1. amorphous TiB$_{2}$ with one Ti atom replaced by La, averaged over the different sites: DFT-r2SCAN (remark: not checked against measurements; a learned potential made the glass; sites were chosen for an easy hop of the host's atom) energy barrier for hopping into an adjacent Ti vacancy 0.68 eV
2. amorphous TiSi with one Ti atom replaced by Bi, averaged over the different sites: PBEsol on r2SCAN geometries (remark: not checked against measurements; a learned potential made the glass; some hops end in hardly any well; only 2 sites gave a value; sites were chosen for an easy hop of the host's atom) energy barrier for hopping into an adjacent Ti vacancy 0.32 eV